First-principles data

Calculations on a Si atom (bonded to 4 O at 1.59 to 1.71 Å; 2.1 Å from the defect's centre; 1.6 Å into the amorphous SiO2 from the interface) at an O vacancy (charge +2; 0.3 Å into the amorphous ZrO2 from the interface) in a stack of bilayer of a-ZrO2 on top of a-SiO2 with PBEsol ΔSCF on HSE06 geometries (remark: atoms' shifts narrowly missed their lab check; one small model of the interface; includes a wider rearrangement of the stack; atoms move off their sites; the frozen core made Si's shifts 12% too large in test molecules) yield a Si 2p CLS vs. the same atom with the defect absent of 1.69 eV, a Si 2p binding-energy shift excluding final-state screening, vs. the same atom with no defect of 1.59 eV and a final-state component of the Si 2p CLS vs. the same atom in the defect-free cell of 0.10 eV.
With HSE06 ΔSCF on r²SCAN geometries, we obtain for the N_O-Si_Hf complex in HfSiO4 (No. 141) (charge +3, atom: Si with 4 O at 1.65 to 1.98 Å and 1 N at 1.85 Å, part of the defect) (remark: such values missed their lab check; the frozen core may make Si's shifts 10 to 20% too large) an EB(Si 2p) − EB(Si 2p, perfect crystal) of 2.59 eV.
With r²SCAN ΔSCF, we obtain for Si on Hf's site next to interstitial Li in monoclinic HfO2 (P21/c) (charge +1, atom: Si with 5 O at 1.67 to 1.84 Å and 1 Li at 2.43 Å, part of the defect) (remark: such values missed their lab check; the frozen core may make Si's shifts 10 to 20% too large) a Si 2p BE shift referenced to the silicon-on-hafnium defect with charge 0 of 0.32 eV, an initial-state Si 2p binding-energy shift with respect to the Si_Hf defect with charge 0 of 0.51 eV and a core-hole screening contribution to the Si 2p binding-energy shift with respect to substitutional Si_Hf with charge 0 of -0.19 eV.
With PBEsol ΔSCF on HSE06 geometries, we obtain for a Si atom (bonded to 3 N at 1.76 to 1.85 Å and 1 Si at 2.58 Å; 1.7 Å from the defect's centre; 4.5 Å into the amorphous Si3N4 from the interface at the Ga face (0001) of GaN) at an N vacancy (charge -1; 3.4 Å into the amorphous Si3N4 from the interface at the Ga face (0001) of GaN) in a stack of Si3N4 on polar GaN surfaces (remark: atoms' shifts narrowly missed their lab check; one small model of the interface; the frozen core made Si's shifts 12% too large in test molecules) a silicon 2p binding energy minus its average over the interior of the amorphous Si3N4 lacking the defect of -1.71 eV, an initial-state component of the Si 2p binding-energy shift, referenced to the average peak position inside the pristine a-Si3N4 of -1.18 eV and a final-state shift ΔEFS(Si 2p) vs. the mean line inside a-Si3N4 without the defect of -0.53 eV.